DFT results

PBEsol gives FeCo3 (space group Pm-3m) a net spin moment of 1.8 μB per atom.
PET-OMat-S (machine-learned potential) predicts that Sc2MnS4Cl2 (space group I4/mmm) (remark: without LO-TO splitting) has a highest Γ-point phonon frequency of 369 1/cm.
PW91 gives Nb2CAs MAX phase (space group P63/mmc) a N(E) within ~0.2 eV of EF of 0.357 states/eV per atom.
PBE predicts that AgIn2 (space group R3m) (+0.75% uniaxial strain parallel to [11-20]) (remark: doubtful: the cells may differ in a second way, such as a distortion that only some of them made, so their differences needn't come from the stated change) has a unit-cell parameter a of 3.424 angstrom, a c-axis length of 21.16 angstrom, a density of 7.817 g/cm^3, a mean NN distance of 2.919 angstrom, a shortest In–neighbor distance in the first coordination shell of 2.919 angstrom and a longest In–neighbour distance in the first coordination sphere of 3.932 angstrom.